Calculated properties

With r²SCAN+rVV10//PBE0-D3(BJ), we obtain for the gas-phase reaction vtms → Si(CH2)(CH3)(CHCH2) + CH4 (vtms: vinyltrimethylsilane, SiC5H12) (remark: not checked against measurements) a reaction enthalpy at 298 K of 201.7 kJ mol⁻¹. Calculations on the gas-phase reaction CH3C(O)OH + Si(OCH3)(OSiH3)3 → Si(OH)(OSiH3)3 + CH3OC(CH3)O (second reactant: a molecular model of a methoxy group; surface modeled: silica) with PW6B95-D3(BJ)//ωB97X-D3(BJ) (remark: not checked against measurements) yield an enthalpy of reaction at 298 K of -10.9 kJ mol⁻¹. Calculations on the gas-phase reaction HCl + cyclo[OSiH2OSiH2OSiH2] → HOSiH2OSiH2OSiH2Cl (second reactant: a molecular model of a siloxane ring of three Si; surface modeled: silica) with ωB97M-V//ωB97X-D3(BJ) (remark: not checked against measurements) yield an enthalpy of reaction at 298 K of -7.0 kJ mol⁻¹, a ΔG_r at 1 bar and 100 °C of 31.4 kJ mol⁻¹, a ΔG_r at 1 bar and 200 °C of 42.3 kJ mol⁻¹, a ΔG_r at 1 bar and 300 °C of 53.3 kJ mol⁻¹ and a ΔG_r at 1 bar and 400 °C of 64.2 kJ mol⁻¹. With PBE0-D3(BJ)//ωB97X-D3(BJ), we obtain for the metathesis reaction TaF5 + AlH3 → TaHF4 + AlH2F in the gas phase (remark: not checked against measurements) an enthalpy of reaction at 298 K of -14.9 kJ mol⁻¹. Calculations on the gas-phase protolysis Ni(CH2CHCH2)Cp + HI → Ni(CH2CHCH2)I + CpH with PW6B95-D3(BJ)//ωB97X-D3(BJ) (remark: the same calculation in ωB97M-V missed its lab check on transition metals' reaction enthalpies) yield an enthalpy of reaction at 298 K of 25.8 kJ mol⁻¹. With ωB97M(2)//PBE0-D3(BJ), we obtain for the gas-phase reaction Sc(iBu)3 → ScH(iBu)2 + Me2C=CH2 (remark: not checked against measurements) a reaction enthalpy at 298 K of 106.3 kJ mol⁻¹. With ωB97M(2)//PBE0-D3(BJ), we obtain for the gas-phase reaction SnMe3(vinyl) → SnHMe3 + C2H2 (remark: not checked against measurements) a reaction enthalpy at 298 K of 155.4 kJ mol⁻¹. Calculations on the gas-phase abstraction reaction of H atoms with MoF5 to give MoF4 and HF with r²SCAN-D4//ωB97X-D3(BJ) (remark: the same calculation in ωB97M-V missed its lab check on transition metals' reaction enthalpies) yield an enthalpy of reaction at 298 K of -127.6 kJ mol⁻¹. With PBE0-D3(BJ)//ωB97X-D3(BJ), we obtain for the gas-phase reaction Zr(N(CH3)2)4 + cyclo[NHSiH2NHSiH2] → Zr(NHSiH2NHSiH2N(CH3)2)(N(CH3)2)3 (second reactant: a molecular model of a silazane ring of two Si; surface modeled: silicon nitride) (remark: not checked against measurements; the new group bends back onto the metal, which a surface may not allow; a structure keeps a stray imaginary mode) an enthalpy of reaction at 298 K of -130.3 kJ mol⁻¹. Calculations on the gas-phase reaction BCl2(NEtMe) → BCl2(NHMe) + C2H4 with r²SCAN-D4//PBE0-D3(BJ) (remark: not checked against measurements) yield a reaction enthalpy at 298 K of 82.5 kJ mol⁻¹. With r²SCAN-D4//PBE0-D3(BJ), we obtain for the gas-phase reaction CH3C(CH2)NCH2 → CH3CCH2 + CH2N (remark: not checked against measurements) a reaction enthalpy at 298 K of 325.2 kJ mol⁻¹. Calculations on AlCl3 + (CH3)3CNH2 → Al((CH3)3CNH)Cl2 + HCl (protonolysis, gas phase) with r²SCAN-D4//ωB97X-D3(BJ) yield an enthalpy of reaction at 298 K of 54.4 kJ mol⁻¹. Calculations on the gas-phase reaction Al(C2H5)F2 → Al(C2H5)F + F with optB88-vdW//PBE0-D3(BJ) (remark: not checked against measurements) yield a reaction enthalpy at 298 K of 655.9 kJ mol⁻¹. Calculations on the gas-phase reaction BH2(OiPr) → BH2(OH) + propene with r²SCAN-D4//PBE0-D3(BJ) (remark: not checked against measurements) yield a reaction enthalpy at 298 K of 73.6 kJ mol⁻¹. Calculations on the gas-phase reaction B(NHtBu)3 → B(NH2)(NHtBu)2 + Me2C=CH2 with CCSD(T)//PBE0-D3(BJ) (remark: not checked against measurements) yield a reaction enthalpy at 298 K of 57.0 kJ mol⁻¹. With optB88-vdW//PBE0-D3(BJ), we obtain for the gas-phase reaction Hacac → CH3CCC(CH3)O + H2O (Hacac: acetylacetone (enol)) (remark: not checked against measurements) a reaction enthalpy at 298 K of 192.4 kJ mol⁻¹. With PW6B95-D3(BJ)//ωB97X-D3(BJ), we obtain for the gas-phase ligand exchange MoH2Cp2 + AlI3 → MoHCp2I + AlHI2 (remark: not checked against measurements) an enthalpy of reaction at 298 K of 47.0 kJ mol⁻¹. With PBE0-D3(BJ)//ωB97X-D3(BJ), we obtain for the metathesis reaction MoCl5 + AlI3 → MoCl4I + AlClI2 in the gas phase (remark: not checked against measurements) an enthalpy of reaction at 298 K of -20.4 kJ mol⁻¹. With CCSD(T)//ωB97X-D3(BJ), we obtain for the metathesis reaction NbCl5 + Zn(C2H5)2 → Nb(C2H5)Cl4 + Zn(C2H5)Cl in the gas phase (remark: not checked against measurements) an enthalpy of reaction at 298 K of -58.3 kJ mol⁻¹. With ωB97M-V//ωB97X-D3(BJ), we obtain for the metathesis reaction InF3 + Al(C2H5)3 → In(C2H5)F2 + Al(C2H5)2F in the gas phase (remark: not checked against measurements) an enthalpy of reaction at 298 K of -170.5 kJ mol⁻¹, a ΔG_r at 1 bar and 100 °C of -177.5 kJ mol⁻¹, a ΔG_r at 1 bar and 200 °C of -179.3 kJ mol⁻¹, a ΔG_r at 1 bar and 300 °C of -181.1 kJ mol⁻¹ and a ΔG_r at 1 bar and 400 °C of -182.8 kJ mol⁻¹. Calculations on the gas-phase reaction ZrF4 → ZrF3 + F with CCSD(T)//PBE0-D3(BJ) (remark: not checked against measurements) yield a reaction enthalpy at 298 K of 650.5 kJ mol⁻¹. With r²SCAN-D4//PBE0-D3(BJ), we obtain for the gas-phase reaction Zr(NMe2)3(NEt2) → Zr(NHEt)(NMe2)3 + C2H4 (remark: not checked against measurements) a reaction enthalpy at 298 K of 87.5 kJ mol⁻¹. With CCSD(T)//PBE0-D3(BJ), we obtain for the gas-phase reaction SbH2(NiPr2) → SbH3 + iPrN=CMe2 (remark: not checked against measurements) a reaction enthalpy at 298 K of 43.1 kJ mol⁻¹. With ωB97M-V//ωB97X-D3(BJ), we obtain for the gas-phase protolysis SiHCl3 + HN(CH3)2 → SiCl3N(CH3)2 + H2 an enthalpy of reaction at 298 K of -68.0 kJ mol⁻¹, a ΔG_r at 1 bar and 100 °C of -52.5 kJ mol⁻¹, a ΔG_r at 1 bar and 200 °C of -48.2 kJ mol⁻¹, a ΔG_r at 1 bar and 300 °C of -44.3 kJ mol⁻¹ and a ΔG_r at 1 bar and 400 °C of -40.7 kJ mol⁻¹.